formula	space group	theory	E<sub>f</sub> [eV atom⁻¹]
Ac2NiTcO6	P21/c	r2SCAN+U	-2.76